First-principles data

Crystal, Space group, System, measured, Method, Result
GST124, No. 160, "2D slab, thickness of 2 layers", -, LDA, cleavage energy 0.36 J/m²
B2 NiAl, Pm-3m, "Ge substituting for Al, 1 in 16", -, PBEsol, a 2.864 Å; average bond length at the dopant site (8 nearest neighbors) 2.460 Å; relative change in mean atomic volume 0.123 %
tetragonal tin monoxide, -, "2D slab, number of layers: 1", "SnO (P4/nmm): ionisation energy 4.65 eV (film, p-type, measured in air, photoelectron spectroscopy in air)", rev-vdW-DF2, ionization potential 5.60 eV
Ca2Pb3Sn3, P-4m2, -, -, PET-OMat-S (machine-learned potential), V/N 28.8 Å3/atom